Simulation summary

According to DFT-HSE06, Zr on Hf's site in HfO2 [Pca21] (charge -1, spin 1/2, about C1 symmetry, nucleus: O with 2 Hf at 2.02 to 2.07 Å and 1 Zr at 2.16 Å, 2.16 Å from the atom with the most spin) (remark: the electron may be partly the host's own) has a Fermi contact hyperfine coupling a_iso of ¹⁷O of 4.14 MHz, an electron–nuclear dipolar coupling constant T for ¹⁷O (A∥ = A_iso + 2T) of -1.84 MHz, a ¹⁷O quadrupole coupling constant of 1.42 MHz, a η_EFG of 0.30, a net spin within the atom's Voronoi cell of 0.038 electrons and a s-orbital spin population in the atom's PAW sphere of -0.001 electrons.
At the DD-PBE0 on HSE06 geometries level, the Cl–Ca complex (ClO–CaAl) in α-aluminium oxide [R-3c, no. 167] (charge +2, spin 1, about C1 symmetry, nucleus: O with 3 Al at 1.85 to 1.93 Å, 1 Ca at 2.09 Å and 1 O at 2.11 Å, 2.11 Å from the atom with the most spin) shows a Fermi contact hyperfine coupling a_iso of ¹⁷O of -41.1 MHz, an electron–nuclear dipolar coupling constant T for ¹⁷O (A∥ = A_iso + 2T) of -30.0 MHz, a ¹⁷O quadrupole coupling constant of -5.29 MHz and a net spin within the atom's Voronoi cell of 0.351 electrons.
At the PBEsol on HSE06 geometries level, the Ti–F complex (TiZr–FO) in m-zirconium oxide (charge 0, spin 1/2, on the O site with 3 Zr at a mean 2.09 Å, about C1 symmetry, nucleus: O with 3 Zr at 2.15 to 2.27 Å and 1 Ti at 2.16 Å, 2.16 Å from the atom with the most spin) shows a Fermi contact hyperfine coupling a_iso of ¹⁷O of 2.73 MHz, an electron–nuclear dipolar coupling constant T for ¹⁷O (A∥ = A_iso + 2T) of -1.67 MHz, a ¹⁷O quadrupole coupling constant of -0.88 MHz and a net spin within the atom's Voronoi cell of 0.010 electrons.
At the r2SCAN on HSE06 geometries level, a W dopant on a Hf site (WHf) in ordered Hf0.5Zr0.5O2 [Pc, no. 7] (polar orthorhombic phase, Hf and Zr in alternate (001) planes, charge +1, spin 1/2, about C1 symmetry, nucleus: O with 1 W at 1.93 Å, 1 Hf at 2.23 Å and 1 Zr at 2.24 Å, 1.93 Å from the atom with the most spin) (remark: in a test radical the isotropic part was over 25% off the all-electron value) shows a Fermi contact hyperfine coupling a_iso of ¹⁷O of -4.98 MHz and an electron–nuclear dipolar coupling constant T for ¹⁷O (A∥ = A_iso + 2T) of -9.04 MHz.
At the DFT-HSE06 level, the Zn–In complex (ZnGa–InGa) in monoclinic gallia (charge 0, spin 1/2, on the Ga site with 4 O at a mean 1.84 Å and the Ga site with 6 O at a mean 2.00 Å, about Cs symmetry, nucleus: O with 2 Ga at 1.80 to 1.88 Å and 1 Zn at 1.88 Å, 2.98 Å from the atom with the most spin, mean of 2 alike) shows a Fermi contact hyperfine coupling a_iso of ¹⁷O of -2.59 MHz, an electron–nuclear dipolar coupling constant T for ¹⁷O (A∥ = A_iso + 2T) of -3.68 MHz, a ¹⁷O quadrupole coupling constant of 6.22 MHz, a η_EFG of 0.42, a net spin within the atom's Voronoi cell of 0.019 electrons and a p-projected spin magnetization within the atom's PAW sphere of 0.017 electrons.